orthorhombic Ti₃FeAs₂ (Pmc2₁, #26)
functional: r2SCAN meta-GGA
shear modulus: 76 GPa
Young's modulus: 195 GPa

rhombohedral Ta₇Cr (R-3m, #166)
functional: r2SCAN meta-GGA
shear modulus: 70 GPa
Young's modulus: 186 GPa

cubic Zr₈C₇ (Fm-3m, #225)
functional: r2SCAN meta-GGA
shear modulus: 153 GPa
Young's modulus: 369 GPa

orthorhombic BiInS₂ (Cmcm, #63)
functional: r²SCAN+rVV10
shear modulus: 14 GPa
Young's modulus: 39 GPa

triclinic FeIn₃Al₈Sb₁₂ (P1, #1)
functional: r²SCAN+rVV10
shear modulus: 27 GPa
Young's modulus: 68 GPa

hexagonal HoNiAl (P-62m, #189)
functional: r2SCAN meta-GGA
shear modulus: 39 GPa
Young's modulus: 103 GPa

tetragonal ScRu₄Sn₃ (I4/mmm, #139)
functional: r2SCAN meta-GGA
shear modulus: 103 GPa
Young's modulus: 263 GPa

orthorhombic Na₅Hg₂ (Ibam, #72)
functional: r2SCAN meta-GGA
shear modulus: 6 GPa
Young's modulus: 16 GPa

Zr2CoNi (Fm-3m)
functional: r2SCAN meta-GGA
shear modulus: 49 GPa
Young's modulus: 131 GPa

monoclinic Ba₃La₄O₉ (Cc, #9)
functional: r2SCAN meta-GGA
shear modulus: 37 GPa
Young's modulus: 98 GPa

Mn2O(BO3) (P21/c)
functional: r²SCAN+U
shear modulus: 55 GPa
Young's modulus: 145 GPa

tetragonal ZrNb₂ (I4/mmm, #139)
functional: r2SCAN meta-GGA
shear modulus: 25 GPa
Young's modulus: 70 GPa

hexagonal LaSeF (lanthanum fluoride selenide) (P6₃/mmc, #194)
functional: r2SCAN meta-GGA
shear modulus: 45 GPa
Young's modulus: 115 GPa

La6Ir2O (P21/c)
functional: r²SCAN+rVV10
shear modulus: 20 GPa
Young's modulus: 54 GPa

tetragonal DyTiSi (P4/nmm, #129)
functional: r2SCAN meta-GGA
shear modulus: 60 GPa
Young's modulus: 148 GPa

O3-type sodium chromium disulfide
functional: r²SCAN+rVV10
shear modulus: 45 GPa
Young's modulus: 111 GPa